DFT results

Crystal  Case  Theory  Remark  Result
reaction of adsorbed cyclo[CCCH<sub>2</sub>CHCHCCH<sub>2</sub>CH] with adsorbed O to adsorbed cyclo[CCCH<sub>2</sub>CHCHCCHCH] and OH on Rh(111)  -  RPBE//rev-vdW-DF2  not checked against measurements  reaction energy (each species adsorbed separately) 0.11 eV
hydrogenated a-SiCN containing 39 atom % H (Si<sub>36</sub>N<sub>22</sub>C<sub>28</sub>H<sub>54</sub> supercell)  reaction Si-C + NH3 → Si-NH2 + H-C of one molecule with one Si-C bond, average of 3 typical bonds  rev-vdW-DF2 on r²SCAN+rVV10 geometries  the same calculation in r2SCAN+rVV10 missed its lab check on reaction energies; the glass is a bond-switching model  reaction energy (from the free gas and the empty glass, negative if favourable) 1.53 eV
O vacancy with added N near the amorphous SiO<sub>2</sub>/amorphous InGaZnO<sub>4</sub> interface  distance from interface 1 into the amorphous SiO<sub>2</sub>: 0.3 Å  r²SCAN  one site in one model; one charge is only metastable; the passivant doesn't stay bonded at the defect; a nearby site is lower; a lower state of another sort isn't counted; includes a wider rearrangement of the stack; an unsure charge correction; its depth differs with its charge; the same calculation in HSE06 missed its lab check  transition level above valence band of amorphous InGaZnO4 (+4/+3) -0.01 eV
c-indium(III) oxide  Fe-on-In substitution, charge 0, spin 5/2, on the In site with 6 O at a mean 2.19 Å, about C2 symmetry, nucleus: In with 6 O at 2.13 to 2.24 Å, 3.82 Å from the atom with the most spin, mean of 2 alike  PBEsol on HSE06 geometries  -  quadrupole coupling eQVzz/h of ¹¹⁵In 143 MHz; net spin on the atom (in its Voronoi cell) 0.005 electrons
bare W(110) vs. a-SiO<sub>2</sub> (4.1 OH/nm²)  initial uptake of methoxo(methyl)bis(methylcyclopentadienyl)hafnium after the inhibitor acetylacetone (enol) (100 Pa; a layer with a one-molecule gap in each cell wherever it stays), precursor supplied at 10 Pa  transition-state theory on r²SCAN+rVV10 (no better than guessing on published processes)  this method missed its lab check on sticking probabilities; first steps on ideal surfaces, not a film's selectivity; one patch of a glass that a learned potential made; the limits are for a further step that takes 1 s or no time; the reference surface relaxed to a lower form; the slab has a lower form; this approach missed its lab check on selectivity; uptake on W(110) may be too low  lower limit of log10 of the uptake rate on W(110) over that on SiO2 (250 °C) -14.0; lower limit of log10 of the uptake rate on W(110) over that on SiO2 (350 °C) -14.0; upper limit of log10 of the uptake rate on W(110) over that on SiO2 (250 °C) 0.8; upper limit of log10 of the uptake rate on W(110) over that on SiO2 (350 °C) -0.9
non-crystalline SiC hydrogenated to 42 at.% H (cell formula Si<sub>40</sub>C<sub>44</sub>H<sub>60</sub>)  reaction Si-H + HCl → Si-Cl + H2 of one molecule with one Si-H bond, at one 1.49 Å bond picked for a low transition state, with the attacked Si bonded to 1 H and 3 C, and the leaving H to 1 Si, with the molecule beside it, before it reacts  r²SCAN+rVV10  the glass is a bond-switching model  distance from the attacked Si to the leaving H 1.49 Å; distance from the attacked Si to the molecule's Cl 3.60 Å; distance from the molecule's Cl to the transferred H 1.32 Å; distance from the leaving H to the transferred H 3.37 Å
hydroxylated monoclinic ZrO2(-111), with 4.5 bridging OH per nm²  band of the symmetric Si-C stretch of CH3 bonded to Si (one mode per cell) at the reacting site after the step O-H* + SiMe3(NMe2) → O-SiMe3* + HNMe2, 1.3 nm² cell  rev-vdW-DF2  the product may have lower forms  mean length of the stretching bonds 1.879 Å
ZnEt2 adsorbed on bare AlN(10-10)  undissociated, 0.59 molecules/nm²  r²SCAN+rVV10  at best metastable, as a reacted form is lower in r2SCAN+rVV10  deformation energy of the surface 0.57 eV; deformation energy of the adsorbate 1.59 eV; interaction energy of the deformed adsorbate and surface -4.51 eV; nonlocal dispersion term of the adsorption energy -0.48 eV